Formula & Symmetry & Method & Result \\
\hline
MnHClF$_2$ & P2$_1$/m & r²SCAN+U+rVV10 & m$_{dh}$* 9.6 mₑ; N$_V$ (300 K) 7.5e+20 cm^-3; spacing between the uppermost valence band and the next one of like spin 0.00 eV \\
C$_4$H$_{18}$Ca$_2$Cl$_4$O$_8$ & P2$_1$/c & r²SCAN+rVV10 & m$_{dh}$* 6.3 mₑ; N$_V$ (300 K) 3.9e+20 cm^-3; ΔE(VB1–VB2) 0.00 eV \\
CH$_4$LiN$_3$ (lithium guanidinate) & P2$_1$/c & r²SCAN+rVV10 & m$_{dh}$* 11 mₑ; N$_V$ (300 K) 8.6e+20 cm^-3; ΔE(VB1–VB2) 0.00 eV \\
C$_{10}$H$_{12}$I$_4$N$_2$Pb & P2$_1$/c & r²SCAN+rVV10 & m$_{dh}$* 0.62 mₑ; N$_V$ (300 K) 1.2e+19 cm^-3; ΔE(VB1–VB2) 0.22 eV \\
C$_7$H$_4$AgNO$_2$S$_2$ & P2$_1$/c & r²SCAN+rVV10 & m$_{dh}$* 6.0 mₑ; N$_V$ (300 K) 3.7e+20 cm^-3; ΔE(VB1–VB2) 0.00 eV \\
YPaSe4 & C2/m & r²SCAN+rVV10 & m$_{dh}$* 0.79 mₑ; N$_V$ (300 K) 1.8e+19 cm^-3; ΔE(VB1–VB2) 0.69 eV \\
Pd2SnO6 & C2/m & r²SCAN+rVV10 & m$_{dh}$* 5.1 mₑ; N$_V$ (300 K) 2.9e+20 cm^-3; ΔE(VB1–VB2) 0.33 eV \\
InSbBr$_6$ & C2 & r²SCAN+rVV10 & m$_{dh}$* 3.7 mₑ; N$_V$ (300 K) 1.8e+20 cm^-3; ΔE(VB1–VB2) 0.86 eV \\
TiSbO$_3$Cl & C2/m & r²SCAN+rVV10 & m$_{dh}$* 4.5 mₑ; N$_V$ (300 K) 2.4e+20 cm^-3; ΔE(VB1–VB2) 0.00 eV \\
UHoSe$_4$ & C2/m & r²SCAN+rVV10 & m$_{dh}$* 1.9 mₑ; N$_V$ (300 K) 6.5e+19 cm^-3; spacing between the uppermost valence band and the next one of like spin 0.08 eV \\
CdH10C8O12 & P-1 & r²SCAN+rVV10 & m$_{dh}$* 5.2 mₑ; N$_V$ (300 K) 2.9e+20 cm^-3; ΔE(VB1–VB2) 0.21 eV \\
LuCl3 & C2/m & r²SCAN+rVV10 & m$_{dh}$* 2.6 mₑ; N$_V$ (300 K) 1.1e+20 cm^-3; ΔE(VB1–VB2) 0.14 eV \\